Formula; Case; Functional; Remark; Shortest H-Ir distance from the solute [Å]; Shortest H-Ti distance from the solute [Å]; Bader charge of the H solute [e]; Voronoi volume of the H solute [Å³]
H at the Ir(111)/TiN(111) coincidence interface with Ti-terminated TiN; most stable site, one solute atom per 1.02 nm², matched at 16:13 surface cells, rotated by 13.9°, TiN strained by 0.8% and 0.8%; r2SCAN; an idealized interface, with no sites tried inside the TiN; 1.76; 1.91; -0.43; 8.8